DFT results

- tetragonal ScAg2 (001) (I4/mmm), 13.5 Å thick film: optB88-vdW DOS near EF (about ±0.2 eV) 0.787 states/eV per atom
- hexagonal ordered Ta0.5Nb0.5N (11-20) (P-6m2), 8.9 Å thick film: PBEsol DOS near EF (about ±0.2 eV) 0.375 states/eV per atom
- orthorhombic TaWGe2Si2 (Amm2): LDA DOS near EF (about ±0.2 eV) 0.261 states/eV per atom
- dhcp Co (0001), 13.9 Å thick film: PBEsol DOS near EF (about ±0.2 eV) 0.855 states/eV per atom, spin polarisation in the vicinity of the Fermi level -64.11 %, highest spin magnetic moment among all atomic sites 1.762 Bohr magnetons
- tetragonal CoSn2 (I4/mcm): r²SCAN+rVV10 DOS near EF (about ±0.2 eV) 0.437 states/eV per atom
- trigonal PtBi2 (P31m): PBE DOS near EF (about ±0.2 eV) 0.404 states/eV per atom
- orthorhombic Cu2Al3 (001) (Immm), 20.8 Å thick film: PBE DOS near EF (about ±0.2 eV) 0.310 states/eV per atom
- Fe5Co4Ni (P4/mmm), (110) surface, 7.9 Å film: PBEsol DOS near EF (about ±0.2 eV) 0.721 states/eV per atom, spin polarisation in the vicinity of the Fermi level -53.47 %, highest spin magnetic moment among all atomic sites 2.887 Bohr magnetons
- tetragonal CuO (101) (P42/mmc), 10.3 Å thick film: PBE+D3(BJ) DOS near EF (about ±0.2 eV) 0.623 states/eV per atom
- K (Im-3m), (111) surface, 21.2 Å film: PBEsol (remark: doubtful: the k-mesh, or the interpolation on it, may be too coarse) DOS near EF (about ±0.2 eV) 0.872 states/eV per atom
- hcp Ag (P63/mmc), (0001) surface, 14.1 Å film: PBEsol DOS near EF (about ±0.2 eV) 0.293 states/eV per atom
- rhombohedral MgSnAs2 (R3m): PBEsol (remark: doubtful) DOS near EF (about ±0.2 eV) 0.075 states/eV per atom
- S phase (MgCuAl2), (001)-oriented surface, 3.5 Å thick film: PBEsol DOS near EF (about ±0.2 eV) 0.772 states/eV per atom
- monoclinic PdNiGe2 (010) (P21/m), 5.2 Å thick film: vdW-DF (remark: doubtful) DOS near EF (about ±0.2 eV) 0.405 states/eV per atom
- rhombohedral TaCo3 (0001) (R-3m), 16.4 Å thick film: PBEsol DOS near EF (about ±0.2 eV) 0.998 states/eV per atom, spin polarisation in the vicinity of the Fermi level -22.75 %, highest spin magnetic moment among all atomic sites 1.003 Bohr magnetons
- monoclinic MnFe6 (C2/m): PBE DOS near EF (about ±0.2 eV) 0.993 states/eV per atom, spin polarisation in the vicinity of the Fermi level 48.35 %, highest spin magnetic moment among all atomic sites 2.267 Bohr magnetons